Calculated properties

- ordered AuIn0.5Al0.5Se2 in I-4, lattice parameters set to Ag2InAlSe4 values: HISS calculated smallest direct gap 0.805 eV
- RuWVTa in P4mm, -3% axial strain in the [110] direction: r2SCAN+D3(BJ) density of states within about 0.2 eV of the Fermi level 0.420 states/eV per atom, mean Fermi velocity 3.688 10⁵ m/s, energy relative to the unstrained cell 12.10 meV/atom, uniaxial stress, positive in tension -8.541 GPa
- AgCu3Mg2Ca6 in I4mm: PET-OMat-S (machine-learned potential) volume 25.9 Å³/atom
- calcium metatantalate (CaTa2O6) in C2/m: HSE06+BSE binding energy of the lowest direct exciton 1.027 eV, energy of the lowest bright exciton 5.231 eV, refractive index at 589 nm with excitons 2.040
- 1T-palladium diselenide in P-3m1, pressure: 2 GPa: r2SCAN+D3(BJ) lowest optical phonon at the zone centre (negative if imaginary) 121.5 cm⁻¹
- AgLuFr2Br6 in Fm-3m, +0.75% axial strain in the [110] direction: DFT-r2SCAN (remark: without LO-TO splitting) highest zone-center phonon 183 cm-1
- BiTaCs2O6 in Fm-3m: DFT (LDA) density of states within about 0.2 eV of the Fermi level 0.490 states/eV per atom
- AlGa3N3P in P3m1: DFT-PBEsol formation energy -0.44 eV/atom
- Ga2MnS2O2 in C2: mBJ (remark: not the ground state) largest spin moment on one atom 4.430 μB
- BaGa2Te4 in P4/nbm: DFT (LDA) bulk modulus 28 GPa
- ordered Ba0.5Sr0.5GaSi in P4mm: DFT-PBEsol volume 25.4 Å³/atom
- MoNbB2 in Pmc2_1: r2SCAN+SOC formation energy -0.68 eV/atom
- MgLiRbO2 in C2/m: MACE-MPA-0 (machine-learned potential) volume 14.7 Å³/atom
- CdCu2O4 in I4_1/amd: DFT-PBEsol (remark: doubtful) hole mass (harmonic mean over directions) 1.779 m_e
- TlK2CsCl4 in P2/m, +1.6% biaxial strain parallel to (001): r2SCAN+SOC energy relative to the unstrained cell 1.076 meV/atom, mean in-plane stress, positive in tension 0.309 GPa
- Sn4Co2Fe in I4/mmm: MACE-MPA-0 (machine-learned potential) bulk modulus 76 GPa
- CdAgLaSb2 in P3m1: DD-RSH-CAM calculated band gap 0.37 eV
- In4CdP4Se in R3m: DFT-PBEsol volume 25.9 Å³/atom
- TaTi3N in Pm-3m: DFT-PBEsol resistivity at 300 K 17.3 μΩ cm
- NiLiPd6Pt4 in I4/mmm: MACE-MPA-0 (machine-learned potential) elastic constant C44 82.38 GPa, Poisson's ratio (Hill average) 0.344, longitudinal speed of sound in a polycrystal 4.216 km/s, transverse speed of sound in a polycrystal 2.058 km/s, elastic Debye temperature 280.3 K
- Hf2O in P-3m1, lattice parameters set to Ti2O values: DFT-HSE06 density of states within about 0.2 eV of the Fermi level 0.159 states/eV per atom, mean Fermi velocity 8.517 10⁵ m/s
- VCr3SeS5 in P1: DFT-r2SCAN (remark: not the ground state; doubtful) hole mass (harmonic mean over directions) 0.943 m_e
- Ga4MgO7 in C2/c: r2SCAN+D3(BJ)-ATM mean electronic relative permittivity 3.215, long-wavelength refractive index (mean over directions) 1.793
- In2Ca3Ge in Cmmm: rev-vdW-DF2 volume 26.7 Å³/atom